Calculated properties

1. NaBr (F-43m), (331) surface: r2SCAN+rVV10 surface energy 0.30 J/m²; vs experimental value: NaBr (Fm-3m): surface energy = 0.178 J/m² ((001) face, extrapolated to 0 K, cleavage or contact angle)
2. Ba4Ti2Nb4O13 (Fmm2, no. 42), (100) surface: r²SCAN surface energy 0.47 J/m²
3. BaSrTi2O6 (P4/mmm, no. 123), (110) surface: r²SCAN surface energy 1.25 J/m²
4. Ti6Ru7Al (R-3, no. 148), (10-11) surface: r²SCAN surface energy 3.01 J/m²
5. Na2DyReO6 (P21/c, no. 14), (001) surface: r²SCAN surface energy 0.94 J/m²
6. RhIrSb (Pnma), (101) surface: r²SCAN surface energy 1.16 J/m²
7. TiWC2 (P63/mmc), (10-10) surface: r²SCAN surface energy 3.08 J/m²
8. Mg4Zn2As2Te3 (R-3m, no. 166), (10-17) surface: r2SCAN+rVV10 surface energy 0.62 J/m²
9. (NH4)3KSn4F12 (P1, no. 1), (010) surface: r²SCAN surface energy 0.14 J/m²
10. KNaLa2V2O8 (P4mm, no. 99), (001) surface: r²SCAN surface energy 0.22 J/m²
11. KNiIn4 (Cmcm, no. 63), (041) surface, spin-unpolarized: r²SCAN surface energy 0.55 J/m²
12. WMoO6 (P3m1, no. 156), (11-20) surface: r²SCAN surface energy 1.55 J/m²
13. CaAs (P-62m), (11-20) surface: r²SCAN surface energy 0.75 J/m²
14. Pt7AuO15F (P31, no. 144), (0001) surface: r²SCAN surface energy 1.09 J/m²
15. BeV2O4 (P21/c, no. 14), (021) surface: r2SCAN+U surface energy 1.77 J/m²
16. Y3Ni8Ge8 (P4/mmm, no. 123), (103) surface, spin-unpolarized: r²SCAN surface energy 1.28 J/m²
17. Na2TaNbTe4 (Pmmn, no. 59), (010) surface: r2SCAN+rVV10 (remark: may be polar) surface energy 0.84 J/m²
18. ZrPtSi (Pnma, no. 62), (112) surface: r²SCAN surface energy 2.03 J/m²
19. Cs3YRu4Si2P2 (P4/mmm, no. 123), (001) surface, same facet, different termination: r2SCAN+rVV10 surface energy 0.14 J/m²
20. Mg4In34CrSnN40 (Pm), (100) surface, no spin: r²SCAN surface energy 1.29 J/m²
21. SnSi9 (I-4, no. 82), (341) surface: r²SCAN (remark: may be polar) surface energy 1.45 J/m²
22. FeCoSi2 (P21, no. 4), (101) surface: r²SCAN surface energy 2.22 J/m²
23. Pt4Si (I41/amd), (001) surface: r²SCAN surface energy 1.67 J/m²
24. SrAgTiTaO6 (R3, no. 146), (2-1-13) surface: r²SCAN surface energy 1.06 J/m²
25. Mg5Hg3 (P63/mcm, no. 193), (10-11) surface: r²SCAN surface energy 0.73 J/m²
26. Ba4Zn4Ge19 (R3c, no. 161), (01-15) surface: r²SCAN (remark: may be polar) surface energy 0.79 J/m²
27. InGa4Sb5 (Cmc21, no. 36), (110) surface: r²SCAN surface energy 0.47 J/m²
28. Li2PdAl (F-43m, no. 216), (111) surface: r²SCAN surface energy 0.81 J/m²
29. LuZr2NiPt2Sn2Bi (C2221), (001) surface, no spin: r²SCAN surface energy 1.63 J/m²
30. Pt8Cu (I4/mmm, no. 139), (411) surface: r²SCAN surface energy 1.86 J/m²
31. Ta3B2 (P4/mbm, no. 127), (111) surface: r²SCAN surface energy 3.47 J/m²
32. Ti2CBi (P63/mmc), (0001) surface: r2SCAN+rVV10 surface energy 1.01 J/m²